Computed values

Formula; Symmetry; System; Method; Remark; Surface energy [J/m²]
Zr₂NiCu(010) surface; P2₁/m; 4.1 Å film; BLYP; doubtful: it includes the strain energy of another functional's geometry; 1.47
Ta₃Mo₂Rh(010) surface; Cmmm; 20.1 Å film; r2SCAN+SOC; doubtful: it includes the strain energy of another functional's geometry; 3.35